Simulation summary

| Crystal | Symmetry | Method | Formation energy per atom [eV atom⁻¹] |
|---|---|---|---|
| Hf2Nb2In | I4/mmm | HSE06 hybrid DFT | -0.15 |